hafnium zirconium tantalum sulfide (HfZrTaS6) (R3) was studied in rev-vdW-DF2, where its ΔEf equals -1.51 eV/atom.
Hg3MgS2TeSe (Pm) was studied in r²SCAN (remark: doubtful), where its ΔEf equals -0.47 eV/atom.
potassium palladium selenide (K2PdSe2) (Cmc21) was studied in rev-vdW-DF2, where its electron effective mass equals 0.61 m₀.
Within r²SCAN, zinc platinum oxide (ZnPtO3) (Cmmm) is found to have a volumetric mass density of 9.182 g cm⁻³, an average nearest-neighbor distance of 1.997 Å, a unit-cell parameter a of 7.065 Å, a unit cell dimension b of 10.01 Å, a c of 3.155 Å and an average of the 4 shortest interatomic distances from the Zn site of 2.050 Å.